Computed values

freestanding Hf0.5Zr0.5O2 membrane with (110) faces and 6 cation layers, derived from the tetragonal P42/nmc polymorph, 4 H2O adsorbed on each side of the slab per 26 Å² cell, Hf and Zr on alternating planes, indexed to a 3.6 × 3.6 × 5.2 Å bulk cell by PBEsol on r²SCAN+rVV10 geometries (remark: not checked against measurements) => energy measured from the monoclinic (P21/c) bulk and a reservoir of free H2O at 0 K -218.2 meV per cation, polymorph energy of the bulk from which the slab was cut, measured from the monoclinic (P21/c) bulk 106.6 meV per cation
free-standing (110) slab of monoclinic (P21/c) HfO2 with 8 cation layers, H2O coverage of 5 per 38 Å² on each side by LDA on r²SCAN+rVV10 geometries (remark: not checked against measurements) => energy measured from the monoclinic (P21/c) bulk and a reservoir of free H2O at 0 K -443.2 meV per cation
vacuum-separated ZrO2 (100) slab containing 6 cation planes and constructed from the non-centrosymmetric orthorhombic structure (space group Pca2_1), polar axis ∥ c, double-sided H2O adsorption at 4 per 26 Å² per face by r²SCAN+rVV10 (remark: not checked against measurements) => energy measured from the monoclinic (P21/c) bulk and a reservoir of free H2O at 0 K -248.2 meV per cation, polymorph energy of the bulk from which the slab was cut, measured from the monoclinic (P21/c) bulk 34.8 meV per cation